Calculations on a Ga atom (bonded to 5 O; to 4 O without the defect; 3.28 Å from the defect) at an O vacancy (charge +2; the missing O was bonded to 2 Ga and 1 Zn; nearest metals Zn at 1.6 Å, Ga at 2.3 Å, Ga at 2.3 Å, Ga at 2.6 Å and Ga at 3.2 Å) in InGaZnO4 with an amorphous structure with r²SCAN (remark: such values missed their lab check; a learned potential made the glass) yield a C_Q(⁷¹Ga) of -11.9 MHz and an asymmetry parameter of the nuclear quadrupole interaction of 0.79.